Simulation summary

AgInSn (P3m1), (11-20) surface, 5.1 Å film; GGA-PBEsol; E<sub>vac</sub> − E<sub>F</sub> 4.17 eV